DFT results

compound & case & theory & remark & BDE at 0 K [eV] \\
\hline
the gas-phase dissociation PhPO3H2 → C6H6O3P (SMILES [O]P(=O)(O)c1ccccc1) + H & parent molecule: phenylphosphonic acid & r²SCAN-D4//ωB97X-D3(BJ) & not checked against measurements & 4.41 \\
gas-phase GaCl(PH₃) fragmenting into Ga(PH₃) and atomic chlorine & - & PBE0-D3(BJ)//ωB97X-D3(BJ) & not checked against measurements & 4.58 \\
gas-phase GaCl(OH) fragmentation yielding GaCl and OH & - & ωB97M-V//ωB97X-D3(BJ) & not checked against measurements & 1.97 \\
the gas-phase dissociation Ge(OEt)2 → Ge(OEt) + OEt & - & ωB97M-V//ωB97X-D3(BJ) & not checked against measurements; a structure keeps a stray imaginary mode & 3.88 \\
the gas-phase dissociation GeH2(tBu) → GeH2 + tBu & - & ωB97M-V//ωB97X-D3(BJ) & not checked against measurements & 1.73 \\
gas-phase dissociation GaMe3(NHMe2) → GaMe2(NHMe2) + CH3 & - & B2GP-PLYP-D3(BJ)//ωB97X-D3(BJ) & not checked against measurements & 3.33 \\
gas-phase GeHFCl₂ fragmenting into GeHCl₂ and atomic fluorine & - & CCSD(T)//ωB97X-D3(BJ) & not checked against measurements & 5.38 \\
gas-phase dissociation AlMe(acac) → Al(acac) + CH3 & acac: acetylacetonato & PBE0-D3(BJ)//ωB97X-D3(BJ) & not checked against measurements & 1.99 \\
gas-phase C₂HF₃ fragmentation yielding CF₂ and CHF & parent molecule: trifluoroethylene & CCSD(T)//ωB97X-D3(BJ) & not checked against measurements & 4.53 \\
the gas-phase dissociation GeFCl3 → GeCl3 + F & - & PBE0-D3(BJ)//ωB97X-D3(BJ) & not checked against measurements & 4.90 \\
gas-phase dissociation InBr3(NHMe2) → InBr3 + HNMe2 & - & PBE0-D3(BJ)//ωB97X-D3(BJ) & not checked against measurements & 1.40 \\
gas-phase AlCl(OH)₂ fragmenting into Al(OH)₂ and atomic chlorine & - & B2GP-PLYP-D3(BJ)//ωB97X-D3(BJ) & not checked against measurements & 5.05 \\
gas-phase CFClBrI fragmenting into CFClI and atomic bromine & - & r²SCAN-D4//ωB97X-D3(BJ) & not checked against measurements & 2.34 \\
the gas-phase dissociation TaMe3 → TaMe2 + CH3 & - & B2GP-PLYP-D3(BJ)//ωB97X-D3(BJ) & not checked against measurements; a ground state's spin is unsure; spin-contaminated & 3.11 \\
bond scission in a free Sn(OAc) molecule yielding Sn and OAc & - & PBE0-D3(BJ)//ωB97X-D3(BJ) & not checked against measurements; an atom's spin-orbit lowering may be too small & 3.90 \\
gas-phase ZrF₄(PH₃) fragmenting into ZrF₃(PH₃) and atomic fluorine & - & PBE0-D3(BJ)//ωB97X-D3(BJ) & not checked against measurements & 6.52 \\
gas-phase SnCl₃(OH) fragmentation yielding SnCl₃ and OH & - & ωB97M-V//ωB97X-D3(BJ) & not checked against measurements & 3.59 \\
gas-phase dissociation InH2(NEt2) → InH(NEt2) + H & - & r²SCAN-D4//ωB97X-D3(BJ) & not checked against measurements & 2.89 \\
gas-phase dissociation ZrCl3(StBu) → ZrCl2(StBu) + Cl & - & ωB97M-V//ωB97X-D3(BJ) & not checked against measurements & 4.96 \\
the gas-phase dissociation CHFBr → CFBr + H & - & r²SCAN-D4//ωB97X-D3(BJ) & not checked against measurements & 3.39 \\
the gas-phase dissociation ZnH(NEtMe) → ZnH + NEtMe & - & r²SCAN-D4//ωB97X-D3(BJ) & not checked against measurements & 2.80 \\
the gas-phase dissociation OsOCl4 → OsOCl3 + Cl & - & B2GP-PLYP-D3(BJ)//ωB97X-D3(BJ) & not checked against measurements & 2.52 \\
gas-phase TiF(OH) fragmentation yielding TiF and OH & - & PBE0-D3(BJ)//ωB97X-D3(BJ) & not checked against measurements & 5.07 \\
the gas-phase dissociation PtOF2 → PtF2 + O & - & ωB97M-V//ωB97X-D3(BJ) & not checked against measurements & 2.26 \\
gas-phase SeO₂Br fragmenting into SeOBr and atomic oxygen & - & PBE0-D3(BJ)//ωB97X-D3(BJ) & not checked against measurements & 2.43 \\
gas-phase Nb(O)H fragmenting into NbH and atomic oxygen & - & CCSD(T)//ωB97X-D3(BJ) & not checked against measurements; some of this molecule's thresholds have a large triples correction & 7.76 \\
gas-phase dissociation GeMe3(NHtBu) → GeMe2(NHtBu) + CH3 & - & r²SCAN-D4//ωB97X-D3(BJ) & not checked against measurements & 2.98 \\
the gas-phase dissociation Pt(CO)2(OH2) → Pt(CO)(OH2) + CO & - & r²SCAN-D4//ωB97X-D3(BJ) & not checked against measurements & 1.20 \\
the gas-phase dissociation dmae → (CH3)2NCH2CHO + H & parent molecule: 2-dimethylaminoethoxyl radical & r²SCAN-D4//ωB97X-D3(BJ) & not checked against measurements & 1.12 \\
gas-phase dissociation Hf(vinyl)Cl3 → HfCl3 + C2H3 & - & PBE0-D3(BJ)//ωB97X-D3(BJ) & not checked against measurements & 3.65 \\
the gas-phase dissociation ZrCl3(O2CH) → ZrCl3 + O2CH & - & r²SCAN-D4//ωB97X-D3(BJ) & not checked against measurements & 5.00 \\
the gas-phase dissociation HfClBr3 → HfBr3 + Cl & - & r²SCAN-D4//ωB97X-D3(BJ) & not checked against measurements & 5.24 \\